| Compound | Symmetry | Method | Remark | Magnetic moment [μB/atom] |
|---|---|---|---|---|
| HfWSi | No. 189 | DFT (r2SCAN) | - | 0.00 |
| Mg16Cd7SnTe8Se16 | No. 6 | HSEsol | - | 0.00 |
| ErRhP | No. 62 | DFT (r2SCAN) | 4f moments left out | 0.00 |
| Sc4Ir7Ga6 | No. 229 | r²SCAN+rVV10 | - | 0.00 |